## Na2PaIrO6 (C2/m)
r²SCAN results
calculated band gap: 0.00 eV

## ordered Ba1.5Sr0.5Ag (C2/m)
r²SCAN results
calculated band gap: 0.00 eV

## ZrS2Br12 (R-3m)
HSE06 results
calculated band gap: 2.59 eV

## Sr2NiAuP2 (P-6m2)
r²SCAN results
calculated band gap: 0.00 eV

## RbLiTeI6 (P312)
HSE06 results
calculated band gap: 2.53 eV

## FrMnF3 (Pm-3m)
HSE06 results
calculated band gap: 5.85 eV

## Ac2GeCl2 (P-3m1)
HSE06 results
calculated band gap: 1.04 eV

## SbSCl (Pnma)
r2SCAN+rVV10 results
calculated band gap: 1.86 eV

## Na2HgIn2Br6 (C2/m)
HSE06 results
calculated band gap: 2.66 eV

## Ba2PoO (P4/nmm)
HSE06 results
calculated band gap: 2.40 eV

## Tl3Sr2PaS6 (C2/m)
HSE06 results
calculated band gap: 2.63 eV

## NaTl2CeI6 (R3)
HSE06 results
calculated band gap: 3.88 eV

## CaIrSiO6 (P-31c)
HSE06 results
calculated band gap: 1.70 eV

## NaIn2VF6 (R-3m)
HSE06 results
calculated band gap: 3.28 eV

## Ag2MoI4O14 (C2/c)
HSE06 results
calculated band gap: 3.20 eV

## Li4GeS4 (Pnma)
HSE06 results
calculated band gap: 3.65 eV
experimental value: band gap 4.13 eV (orthorhombic)

## K2CdSnCl6 (R3)
HSE06 results
calculated band gap: 3.20 eV

## CaNiGeSi2 (I4mm)
HSE06 results
calculated band gap: 0.00 eV

## Ni2PtSi2 (P4/mbm)
r²SCAN results
calculated band gap: 0.00 eV

## Na2MgHfTe4 (P2/m)
HSE06 results
calculated band gap: 0.89 eV

## Cs2RbAg2F7 (I4/mmm)
HSE06 results
calculated band gap: 0.00 eV

## ordered W0.5Mo0.5TeSe (P-6m2)
HSE06 results
calculated band gap: 1.06 eV

## Ag2HgF4 (Imma)
r²SCAN results
calculated band gap: 0.39 eV

## Ru2GaSn (P4/mmm)
r²SCAN results
calculated band gap: 0.00 eV

## La2Co2Si (R-3m)
HSE06 results
calculated band gap: 0.00 eV

## Mn(N2H5)2(SO4)2 (manganese hydrazinium sulfate) (P-1)
r2SCAN+U+rVV10 results
calculated band gap: 4.50 eV

## half-Heusler HfCoAs
HSE06 results
calculated band gap: 1.80 eV

## AcCuGa6 (P4/mmm)
r²SCAN results
calculated band gap: 0.00 eV

## Cs4IrO6 (R-3c)
HSE06 results
calculated band gap: 1.13 eV

## Gd3RuO7 (Cmcm)
HSE06 results
calculated band gap: 2.34 eV

## C22H18O8 (P-1)
r2SCAN+rVV10 results
calculated band gap: 2.88 eV

## langbeinite-type K2Be3Mn2F12
HSE06 results
calculated band gap: 5.77 eV